Task: estimate the r²SCAN result for an In atom (bonded to 5 O; 2.60 Å from the defect) at interstitial H (charge +1; as a hydroxyl; nearest metals Ga at 2.4 Å, In at 2.6 Å, Zn at 2.7 Å, Zn at 2.7 Å and Ga at 2.9 Å) in a-InGaZnO4 (cooling rate 3 K/ps) (remark: such values missed their lab check, which had only other elements; a learned potential made the glass).
Answer: quadrupole coupling C_Q of ¹¹⁵In -276 MHz and field-gradient asymmetry η 0.48